Calculated properties

| crystal | space group | system | method | result |
|---|---|---|---|---|
| K<sub>2</sub>TaVO<sub>6</sub> | Amm2, no. 38 | -2.25% biaxial strain parallel to (001), zero out-of-plane strain | DFT-PBEsol | calculated E<sub>g</sub> 1.97 eV |
| Al<sub>3</sub>Ga<sub>2</sub>P<sub>4</sub>As | R3m, no. 160 | - | LAK | CBM effective mass 0.39 mₑ |